According to TM, a neutral Si antisite on the Pd site in PdLa<sub>2</sub>Si<sub>3</sub> (#69) (supercell of 24 atoms) has a DOS near E<sub>F</sub> (about ±0.4 eV) of 0.390 states/eV per atom. According to ωB97X, a neutral vacant Te site (site 3 of 7) in Zn<sub>6</sub>MgTe<sub>7</sub> (#160) (supercell of 42 atoms) has a calculated largest spacing between adjacent energy levels near the Fermi level of 5.886 eV and a calculated HOMO-LUMO energy gap ΔE<sub>HL</sub> of 5.886 eV. At the AM05 level, ZnAg<sub>4</sub> (#12) (remark: without LO-TO splitting) shows a highest optical phonon frequency at Γ of 181 1/cm. According to GGA-PBEsol, NiIrY<sub>2</sub> (#38) has a DOS near E<sub>F</sub> (about ±0.2 eV) of 0.669 states/eV per atom and a mean Fermi speed of 3.771 10⁵ m/s. According to HSE03, a (100)-oriented CuTa surface (#129) (11.1 Å thick layer) has a calculated E<sub>g</sub> of 0.0 eV. At the HISS level, Sc2HfZn6 (P6/mmm) shows a DOS near E<sub>F</sub> (about ±0.2 eV) of 0.539 states/eV per atom. At the r2SCAN+SOC level, a (100)-oriented Ru<sub>2</sub>MgGe<sub>2</sub> surface (#139) (4.2 Å thick layer) shows a work function of 4.6 eV. According to HSEsol, the (10-10) surface of Y2ZrIr3 (P63/mmc) (9.8 Å film) has a work function of 3.4 eV. According to r²SCAN, a neutral vacant Si site in Ga<sub>2</sub>Ba<sub>3</sub>Si<sub>2</sub> (#71) (supercell of 35 atoms) has a DOS near E<sub>F</sub> (about ±0.4 eV) of 0.479 states/eV per atom. At the PET-OMat-S (machine-learned potential) level, Li on the Cu site (4-fold site) in Cu<sub>3</sub>AgSr<sub>2</sub>As<sub>4</sub> (#21) (1 in every 9 substituted) shows a ΔE<sub>sub</sub> of -1.2 eV. According to HSE06, a neutral vacant Cl site (site 3 of 3) in MnKCl<sub>3</sub> (#2) (30-atom cell, chemical potentials of the pure elements) has a ΔE<sub>f</sub> of 4.3 eV. According to TM, a neutral S vacancy (site 1 of 2) in TiS2I2 (C2/m) (30-atom cell) has a calculated largest spacing between adjacent energy levels near the Fermi level of 0.794 eV and a calculated HOMO-LUMO energy gap ΔE<sub>HL</sub> of 0.794 eV.